First-principles data

We ran DFT-HSE06 on boron substituting for silicon (B_Si) (site 4 of 6) in Si6Ge5Sn [Pm] (1 in 24) and found that its computed energy separation between the highest filled and lowest empty states is 0.000 eV.

We ran DFT-HSE06 on niobium substituting for tungsten (Nb_W) (site 3 of 3) in MoW3S2Te6 [Pmm2] (1 in 6) and found that its computed energy separation between the highest filled and lowest empty states is 0.000 eV.

When a neutral vacancy on the antimony sublattice (V_Sb) (site 1 of 3) in Ga2PSb [P1] (24-atom cell) is calculated with DFT-HSE06, the computed energy separation between the highest filled and lowest empty states is 0.000 eV.

We ran r2SCAN+rVV10 on hydrogen substituting for oxygen (H_O) in hexagonal mercuric oxide (16.7% H) and found that its computed energy separation between the highest filled and lowest empty states is 0.000 eV.

When a neutral magnesium interstitial (Mg_i) in Zn2Sn3MgO6 [Pmm2] (24-atom cell) is calculated with r2SCAN+rVV10, the computed energy separation between the highest filled and lowest empty states is 0.185 eV.

We ran PBEsol+U on tellurium substituting for scandium (Te_Sc) in 3R-CuScO2 (1 in 7) and found that its computed energy separation between the highest filled and lowest empty states is 0.273 eV.

We ran DFT (LDA) on a neutral vacancy on the silicon sublattice (V_Si) (site 2 of 6) in SnSi6 [C2/m] (42-atom cell) and found that its computed energy separation between the highest filled and lowest empty states is 0.000 eV.

When P substituting for Si (site 6 of 6) in SnGe3Si6 [R3m] (1 in 42) is calculated with BEEF-vdW, the computed energy separation between the highest filled and lowest empty states is 0.000 eV.

We ran DFT-PBEsol on boron substituting for germanium (B_Ge) in kesterite-type ZnCu2GeTe4 (1 in 4) and found that its computed energy separation between the highest filled and lowest empty states is 0.000 eV.

We ran DFT (LDA) on antimony substituting for phosphorus (Sb_P) in a sheet of AgP2VS6 (1 in 4) (remark: not the ground state) and found that its computed energy separation between the highest filled and lowest empty states is 0.000 eV.

We ran TM on iron substituting for germanium (Fe_Ge) in Sr3Ga3Ge2TaO14 [P321] (1 in 4) and found that its computed energy separation between the highest filled and lowest empty states is 0.631 eV.

When Si8C7Ge [F-43m] is calculated with r2SCAN+D3(BJ), the computed energy separation between the highest filled and lowest empty states is 0.000 eV.